Simulation summary

Q: What does r²SCAN+rVV10 give for the Ir(111)/w-Al0.67Sc0.33N(0001)/Ir(111) capacitor in short circuit (8 cation planes thick, ordered alloy with zigzag chains of the rarer cation, fcc Ir strained to fit the film, abrupt single-domain model, at the interface that the polarization points away from) (remark: not checked against measurements)?
A: The surface density of contacts between the film's N and the electrode's Ir is 14.5 per nm², the minimum N(film)–Ir(electrode) interatomic distance d_min is 2.10 angstrom, the average length of interfacial contacts between N atoms of the film and Ir atoms of the electrode is 2.21 angstrom, the surface density of contacts between the film's Sc and the electrode's Ir is 14.5 per nm², the minimum Sc(film)–Ir(electrode) interatomic distance d_min is 2.62 angstrom and the average length of interfacial contacts between Sc atoms of the film and Ir atoms of the electrode is 3.19 angstrom.